Simulation summary

Calculations on 3C-SiC (F-43m) with N on 0.926% of the C sites (4.5×10²⁰ cm⁻³) (periodic array of neutral dopants, at the undoped r2SCAN lattice, no spin-orbit coupling) with r2SCAN (remark: the same calculation in HSE06 missed its lab check) yield an optical effective mass (undoped host with as many electrons in rigid bands) of 0.327 m_e and a unscreened plasma energy (undoped host with as many electrons in rigid bands) of 1.38 eV.
With r2SCAN, we obtain for the hcp Ru(0001) / Ta-terminated CuAl2-type Ta2Si(110) junction (stacking from bottom to top, 13:4 coincidence cell, strain ≤ 1.8%, close-packed rows rotated by 15° from one crystal to the next) (remark: this method missed its lab check; an idealized interface; a lower structure may exist) a work of adhesion (between the lower Ru and the upper Ta2Si) of 4.43 J/m².
With r2SCAN + harmonic transition-state theory, we obtain for V_O near the a-Al₂O₃/a-InGaZn₄O₇ interface (0.2 Å into the amorphous Al2O3 from interface 1, total charge +2, reaction: H in the O vacancy + H on a nearby anion → the vacancy + H2) (remark: one path at one site in one model; only H's modes are counted, with one too many at the saddle; no tunnelling; not checked against measurements) a kinetic isotope effect on the forward rate, hydrogen over deuterium (at 125 °C) of 2.2, a kinetic isotope effect on the forward rate, hydrogen over deuterium (at 400 °C) of 1.5, a kinetic isotope effect on the reverse rate, hydrogen over deuterium (at 125 °C) of 1.3 and a kinetic isotope effect on the reverse rate, hydrogen over deuterium (at 400 °C) of 1.3.
Calculations on the reaction Cu(dmap)* → Cu(CH3N(CH3)CH2CH(CH2)O)* + H* on Al-terminated θ-CuAl2(001) (dmap: 1-dimethylamino-2-propoxide) with harmonic transition-state theory on r2SCAN+rVV10//rev-vdW-DF2 (remark: the same calculation in rev-vdW-DF2 missed its lab check on barriers) yield a log10 of the forward rate constant in s⁻¹ (200 °C) of -2.5, a log10 of the forward rate constant in s⁻¹ (300 °C) of 0.2, a log10 of the forward rate constant in s⁻¹ (400 °C) of 2.1 and a log10 of the backward rate constant in s⁻¹ (300 °C, per site at unit coverages) of 2.0.
With r2SCAN, we obtain for the 12 O atoms (those within 4 Å of the defect) at an O vacancy (charge +2; the missing O was bonded to 4 In; nearest metals In at 2.0 Å, In at 2.2 Å, In at 2.5 Å, Ga at 3.2 Å and In at 3.5 Å) in amorphous In-Ga mixed oxide with a molar In-to-Ga ratio of 1:2 (remark: not checked against measurements; a learned potential made the glass; includes a lasting rearrangement of the glass; without the cell's charged background, about 0.2 eV higher per unit of positive charge) a mean initial-state O 1s binding-energy shift (relative to the same atoms without the defect) of 0.07 eV.
Calculations on trimethoxy(propyl)silane adsorbed on non-crystalline SiO₂ with 4.1 surface OH groups per square nanometer (simulation cell cross-section 1.45 nm²) with r2SCAN+rVV10 (remark: not checked against measurements; one patch of a glass that a learned potential made; the slab has a lower form) yield a molecular adsorption energy (negative if bound) of -1.42 eV.
With optB88-vdW//rev-vdW-DF2, we obtain for the elementary step CH₃C(C)NC(CH₃)NC(CH₂)CH₂* + * → CH₃C(N)NC(CH₂)CH₂* + CH₃CC* on Cu(111) (remark: not checked against measurements) a reaction energy (each species adsorbed separately) of 0.19 eV.
With scalar-relativistic Hartree-Fock, we obtain for an isolated pair of neutral V and Tc atoms (lowest electronic state found, spin-unrestricted) (remark: unlike r2SCAN's) a net number of unpaired spins (0.45 Å apart) of 2 and a net number of unpaired spins (0.5 Å apart) of 2.
Calculations on the gas-phase ion-pair formation e⁻ + GaMe2(OH) → GaMe2⁺ + OH⁻ + e⁻ with r2SCAN-D4//ωB97X-D3(BJ) (remark: not checked against measurements) yield a thermochemical threshold energy at 0 K of 8.92 eV.
Calculations on the Sn–vacancy complex (Sn_Ge–V_Ge) in Ge (-2 charge state, lattice parameters fixed at experimental values) with r2SCAN (remark: such values missed their lab check; one k-point can split like atoms by about 0.3 eV) yield an initial-state Ge 2p binding-energy shift from the perfect crystal (mean over 2 atoms 2.8 Å from the defect's centre, the lower in value of 2 sorts there) of -0.66 eV, an initial-state Ge 2p binding-energy shift from the perfect crystal (mean over 4 atoms 2.8 Å from the defect's centre, the higher in value of 2 sorts there) of -0.58 eV, an initial-state Ge 2p binding-energy shift from the perfect crystal (mean over 4 atoms 4.2 Å from the defect's centre) of -0.54 eV, an initial-state Ge 2p binding-energy shift from the perfect crystal (mean over 2 atoms 4.9 Å from the defect's centre, the lower in value of 2 sorts there) of -0.28 eV and an initial-state Ge 2p binding-energy shift from the perfect crystal (mean over 4 atoms 4.9 Å from the defect's centre, the higher in value of 2 sorts there) of -0.22 eV.
With HSE06-D3(BJ)//r2SCAN+rVV10, we obtain for the reaction N-AlMeCl* + NH2 → N-AlCl(CH2)* + NH3 (hydrogen abstraction by a radical; following N-H* + AlMe2Cl → N-AlMeCl* + CH4; the grafted Al is bonded to one N and one NH2 of the surface) on AlN(101̄0) with NH₂ and H coadsorbed on all surface Al and N sites, respectively (one per site) (slab area 0.93 nm² per cell) a computed gap of the thin slab with its surface states (before the step) of 4.94 eV, a highest occupied level of the slab (before the step, relative to vacuum) of -6.44 eV, a lowest unoccupied level of the slab (before the step, relative to vacuum) of -1.50 eV, a computed gap of the thin slab with its surface states (at the transition state) of 3.09 eV, a computed gap of the thin slab with its surface states (after the step, with any gaseous product gone) of 3.62 eV and a highest occupied level of the slab (after the step, with any gaseous product gone, relative to vacuum) of -6.27 eV.
Calculations on a substitutional Co impurity at the Ga site (Co_Ga) in monoclinic Ga₂O₃ (charge +1, spin 1/2, on the Ga site with 6 O at a mean 2.00 Å, about Cs symmetry, nucleus: Ga with 4 O at 1.83 to 1.91 Å, 3.4 Å from the atom with the most spin, mean of 2 alike) with PBEsol on HSE06 geometries yield a quadrupole coupling eQVzz/h of ⁶⁹Ga of 20.2 MHz and a net spin on the atom (in its Voronoi cell) of 0.000 electrons.